First-principles data

Ag2Ga2Te3Se (C2) by r2SCAN+rVV10 -> bulk modulus 52 GPa
KBaTa2O6 (Fm-3m, No. 225) by r2SCAN+rVV10 -> bulk modulus 208 GPa
SrHf7O15 (P-1, No. 2) by DFT-r2SCAN -> bulk modulus 166 GPa
double perovskite Ba2ScNbO6 (Fm-3m) by r2SCAN+rVV10 -> bulk modulus 165 GPa
TmPdSn (Pnma) by DFT-r2SCAN -> bulk modulus 106 GPa
Hf6CN2 (P-31m, No. 162) by DFT-r2SCAN -> bulk modulus 172 GPa
Zr4NiP (I422) by DFT-r2SCAN -> bulk modulus 131 GPa
Zr2TaOs5B2 (P4/mbm) by DFT-r2SCAN -> bulk modulus 298 GPa
Cu2CrSe4 (P-42m, No. 111) by r2SCAN+rVV10 -> bulk modulus 30 GPa
RbRuS2 (C2/c, No. 15) by DFT-r2SCAN -> bulk modulus 27 GPa
Fe5Ni4 (I4/mmm, No. 139) by DFT-r2SCAN -> bulk modulus 189 GPa
Ba2Ir3O10 (C2/m, No. 12) by DFT-r2SCAN -> bulk modulus 131 GPa
Li3LaGa2 (C2/m) by r2SCAN+rVV10 -> bulk modulus 39 GPa
Sc3RhO (Cmcm) by DFT-PBEsol -> bulk modulus 125 GPa
HgCd3Te4 (I-42m, No. 121) by DFT-r2SCAN -> bulk modulus 40 GPa
GaVO2 (C2/m, No. 12) by r2SCAN+U -> bulk modulus 136 GPa